Computed values

Formula; Space group; System; Functional; Remark; Theoretical band gap Eg [eV]; experiment
Zr2HgCdS6; No. 155; +1.6% isotropic strain within the (0001) plane; PBE0@PBE; -; 2.45; -
zinc-blende Si0.5Ge0.5; -; -0.75% isotropic strain within the (001) plane; GW (G0W0@PBE); -; 0.97; Si0.5Ge0.5 (alloy, amorphous): optical gap 1.45 eV (film, hydrogenated a-Si,Ge:H, about 50 at.% Ge, glow discharge, Tauc plot)
ScLiAg2Cl6; No. 225; at 6 GPa; HSE06; -; 3.05; -
iron selenide; -; two-dimensional (2D) nanosheet, +2% uniaxial strain along the shortest lattice vector; PBE; doubtful; 0.00; -
h-BN; P63/mmc; +3% biaxial strain in the (0001) plane; HSE06@PBE; -; 4.58; unstrained BN (h-BN, P63/mmc): band gap 6.1 eV
BaSrHf2O6; P4/mmm; +1% uniaxial strain along [110]; RPBE; -; 3.62; -
SnZn2SiO6; No. 146; shear strain of +3.38% between the [0001] and [1-100] directions; optB88-vdW; -; 1.70; -
ordered Mg0.5Zn0.5O; No. 115; -; AM05; -; 2.00; Mg0.5Zn0.5O (alloy): band gap 4.5 eV (film, metastable solid solution)
ScInNb2O8; P2; +4.5% shear strain between [001] and [010]; PBE; -; 3.22; -
GeSi2; No. 8; -2% axial strain in the [100] direction; GFN1-xTB (tight binding); -; 0.23; -
ordered GaP0.5Sb0.5; No. 156; cell parameters taken from Al2PSb; r²SCAN; -; 0.00; -
Ag3CsO2; No. 164; -; HSE06@PBE; -; 2.54; -
Sn3GeO8; Cmmm; -; HSE06@PBE; -; 2.30; -
hexagonal lanthanum oxide; -; -2% axial strain in the [1-100] direction; PBE+D3; -; 3.82; unstrained La2O3 (P-3m1): band gap 6.0 eV (indirect, approximate)
PbAg2GeO4; No. 164; at 2 GPa; PBE+D3(BJ); -; 0.00; -
Zn3SnO4; No. 156; -; PBE0@PBE; -; 1.35; -